Computed values

formula	space group	system	method	remark	result
Ba4NaCuO6	C2/m	-	HSE	doubtful	electron effective mass m* 4.30 m_0
La4Ag3Zn	P4/mmm	at 4 GPa	GGA-PBEsol	-	lowest zone-centre optic mode frequency (negative when imaginary) 41.89 1/cm
FeRhPt4	No. 38	on the lattice of FeRhNi4	GGA-PBEsol	-	magnetic moment per atom 0.6 μB/atom
ordered VMo0.75W0.25	No. 69	-	r2SCAN+rVV10	-	density of electronic states g(E) within roughly 0.2 eV on either side of the Fermi level 0.892 states/eV per atom
InGa4AlP6	No. 156	-	GGA-PBEsol	doubtful	ε_∞ (isotropic average) 10.34; long-wavelength index of refraction (isotropic average) 3.216
LiSnN	No. 186	-	r2SCANh	-	calculated lowest direct bandgap 2.531 eV
Hg4SSe2Te	R3m	-	Stillinger-Weber (force field)	without LO-TO splitting	highest phonon wavenumber at q = 0 (without LO–TO splitting) 330 1/cm
BiGaWO6	No. 149	-	GGA-PBEsol	-	ΔE_f -1.9 eV per atom